Calculated properties

monoclinic ZrO₂(-111), hydroxylated (4.5 bridging OH per nm²), trichloro(cyclopentadienyl)hafnium adsorbed, 1.33 nm² cell, gas at 10 Pa; transition-state theory on optB88-vdW//r2SCAN+rVV10 (remark: not checked against measurements; includes a rearrangement of the surface); log10 of the equilibrium fractional coverage by the intact molecule, ignoring reactions (250 °C): 0.0